Computed values

When ZnSeO₄ in #63 is calculated with r²SCAN, the average volume per atom is 12.1 Å³ per atom.